Simulation summary

formula & case & method & remark & (+/0) thermodynamic transition level below the conduction band edge [eV] \\
\hline
N on O's site in amorphous InGaZnO4 (cooled at 270 K/ps) & at an O site originally bonded to Ga at 1.87 Å, Ga at 1.92 Å, In at 2.18 Å, Zn at 2.22 Å & HISS & a learned potential made the glass; not checked against measurements, and a related check on crystals missed; a single hole may be bound too weakly; one site in one model; may include the glass's own relaxation; includes a lasting rearrangement of the glass & 1.18 \\